Calculated properties

| formula | case | theory | remark | result |
|---|---|---|---|---|
| homogeneous gas-phase protolytic reaction between SiBr<sub>4</sub> and PH<sub>3</sub> producing PH<sub>2</sub>SiBr<sub>3</sub> and HBr | - | r2SCAN-D4//ωB97X-D3(BJ) | the same calculation in ωB97M-V missed its lab check on activation energies | ΔH‡ (298 K, singlet path, vs. separated reactants) 125.1 kJ mol⁻¹ |
| tetragonal strontium titanate | Os<sub>Ti</sub>, charge +1, spin 3/2, about C1 symmetry, nucleus: O with 1 Os at 1.95 Å, 1 Ti at 1.98 Å and 2 Sr at 2.70 Å, 1.95 Å from the atom with the most spin, mean of 2 alike | HSE06 hybrid DFT | some of the distortion may be the host's own | p contribution to the site's PAW-sphere spin magnetisation 0.080 electrons |